Simulation summary

formula; method; remark; harmonic Allen-Feldman heat conductivity at 300 K [W m⁻¹ K⁻¹]; D_th at 300 K [mm²/s]
amorphous Ge13Te55Se32; r2SCAN+rVV10; "a learned potential made the glass; this method failed its lab check; its conductivities tend to be low"; 0.128; 0.109
amorphous Zn-Si-W-O (cation ratio Zn:Si:W = 74:14:12); r2SCAN+rVV10; "a learned potential made the glass; this method failed its lab check; its conductivities tend to be low"; 0.660; 0.259